Calculated properties

Rb2BiWO4(PO4) (space group Ibca) was studied in DFT (r2SCAN), where its VB1–VB2 splitting equals 0.00 eV.
YBO3 (space group Ama2, orthorhombic) was studied in DFT (r2SCAN), where its VB1–VB2 splitting equals 0.18 eV.
CdTh(AsO4)2 (space group I-4m2) was studied in DFT (r2SCAN), where its VB1–VB2 splitting equals 0.00 eV.
Within r²SCAN+rVV10, LaZn3As3 (space group P63/m, hexagonal) is found to have a VB1–VB2 splitting of 0.27 eV.